Compound & Symmetry & Case & Functional & Remark & Result & experiment \\
\hline
VRh3Ga2 & P4/mmm & - & HSEsol & - & V/N 13 Å^3/atom & - \\
ordered Ta0.5Nb1.5Se & P4mm & +3% biaxial strain in the (001) plane, other dimensions held & rVV10 & without LO-TO splitting & highest Γ-point phonon frequency 242 1/cm & - \\
Al5Sb2As3 & Cm & - & HSE06 & - & theoretical minimum direct band gap 1.859 eV & - \\
GaMnV & I4mm & - & PBEsol & - & stiffness matrix element C13 143.9 GPa; stiffness matrix element C33 285.5 GPa; stiffness matrix element C44 93.69 GPa; Poisson's ratio ν_H in the Hill approximation 0.297; longitudinal wave velocity of the polycrystalline aggregate 6.421 km/s; transverse elastic wave velocity in the polycrystal 3.448 km/s & - \\
ordered Sn0.25Ge0.5Si0.25 & Pmm2 & - & LDA & - & near-Fermi-level density of states (DOS, window half-width ≈ 0.4 eV) 0.046 states/eV per atom; highest phonon frequency at q = 0 for the cell used in the calculation 371.0 1/cm & - \\
Cu2LiSbS4 & I-42m & - & SevenNet-0 (machine-learned potential) & without LO-TO splitting & highest Γ-point phonon frequency 331 1/cm & - \\
TlTa3 & P4/mmm & at 1.5 GPa & r2SCAN & - & lowest zone-centre optic mode frequency (negative when imaginary) 109.2 1/cm & - \\
MoCr & Fd-3m & on the lattice of VMo & HSE06 & - & largest single-site spin moment (m_max) 0.000 μ_B & - \\
Al2Zn2Ca & P4/nmm & - & r2SCAN & - & calculated density 3.887 g cm⁻³; average nearest-neighbor distance 2.669 Å; a 4.159 Å; lattice constant c 11.11 Å; mean first-shell distance at the Zn site 2.571 Å & - \\
InGa5P5Sb & P3m1 & +1.2% biaxial strain in the (0001) plane & r2SCAN & without LO-TO splitting & highest Γ-point phonon frequency 372 1/cm & - \\
BaPbWO6 & P312 & at 4 GPa & r2SCAN & - & relative volume variation -5.177 % & - \\
AlMn & Pm-3m & - & M06-SX & - & near-Fermi-level density of states (DOS, window half-width ≈ 0.2 eV) 0.203 states/eV per atom; electron spin polarization in an energy window around E_F -45.22 %; largest single-site spin moment (m_max) 3.836 μ_B & AlMn (τ, P4/mmm): ordered moment 1.94 μB (for Mn) \\